With r²SCAN, we obtain for Y5In [Cmmm] a N(EF) of 1.02 per eV per atom. Calculations on Fe3Ni12Rh [P4/mmm] with r²SCAN yield a N(EF) of 0.81 per eV per atom. With r²SCAN, we obtain for Sc5Rh2In4 [Pbam, orthorhombic] a N(EF) of 0.45 per eV per atom. With r²SCAN, we obtain for Y3CoAu [C2/m, monoclinic] a N(EF) of 0.89 per eV per atom.